First-principles data

At the r2SCAN level, the 119Sn nuclear gamma resonance (NGR) spectrum of Ni3GaSn5 (#12) shows an average isomer shift relative to CaSnO3 or SnO2 of 2.27 mm/s.
At the r²SCAN+U+rVV10 level, Cs2CdCrBr6 (I4/mmm) shows a calculated electronic band gap of 0.6 eV.
At the r²SCAN+U level, CrVO4-type TiPO4 (#63) shows a me* of 5.20 m_e.
At the r2SCAN level, the 119Sn nuclear gamma resonance (NGR) spectrum of Sr2Mg6Sn3 (#189) shows a Sn Mössbauer shift δ (w.r.t. CaSnO3 or SnO2) of 1.89 mm/s, a Sn quadrupole splitting of 0.55 mm/s, an electric field gradient Vzz at Sn of -5.99 ×10²¹ V/m² and a Sn quadrupolar asymmetry parameter ηQ of 0.80.
According to r2SCAN, Ca6PdAg2 (#71) has a Drude plasma energy ħΩ_p of 2.54 eV, a root-mean-square Fermi velocity of 3.46 ×10⁵ m/s, an interconnect figure of merit ρλ of 28.3 ×10⁻¹⁶ Ω m², a minimum plasma energy ħω_p of 2.31 eV, a highest plasma frequency ωp in any direction of 2.69 eV and an electrical resistivity times electron mean free path (ρ·λ) for transport along the best axis of 26.5 ×10⁻¹⁶ Ω m².
At the r²SCAN+rVV10 level, Ga4HCl6 (#31) shows a me* of 0.93 m_e.
According to r2SCAN, Hf2ZrInC (#123) has a ⟨q_Bader⟩(Hf) of 1.28 e, a ⟨q_Bader⟩(Zr) of 1.33 e, a ⟨q_Bader⟩(In) of -1.47 e and a ⟨q_Bader⟩(C) of -2.44 e.
At the r2SCAN level, V9Au2Al (#47) shows a cell volume per atom of 14 Å³/atom.
At the r²SCAN+U level, La3Mo2O10 (#1) shows an effective mass of electrons at an angle of 19° to the normal of the (100) plane of 4.8 m_e, an electron effective mass me* at 25° from c of 6.8 m_e and an electron effective mass at 25° from the b axis of 8.2 m_e.
At the r2SCAN level, SrAu4Al2 (I4/mmm) shows an ε2^inter(0.5 eV) of 84, an ε2^inter(0.75 eV) of 51, an ε2^inter(1 eV) of 38, an ε2^inter(1.25 eV) of 29, an ε2^inter(1.5 eV) of 25 and an ε2^inter(2 eV) of 20.
According to r2SCAN, LaSiB (#187) has a stiffness matrix element C11 of 255 GPa, a stiffness matrix element C12 of 27.3 GPa, a stiffness matrix element C13 of 70.1 GPa, a stiffness matrix element C33 of 197 GPa and a stiffness matrix element C44 of 110 GPa.
According to r2SCAN, La3CrWO6S3 (#176) has an electric field gradient Vzz at La of -4.77 ×10²¹ V/m², a La quadrupolar asymmetry parameter ηQ of 0.81, an absolute value of eQV_zz/h at the lanthanum nucleus of 23.8 MHz, a highest zero-field quadrupole resonance frequency of the La nuclei of 4.73 MHz, an electric field gradient Vzz at Cr of -0.91 ×10²¹ V/m² and a Cr quadrupolar asymmetry parameter ηQ of 0.00.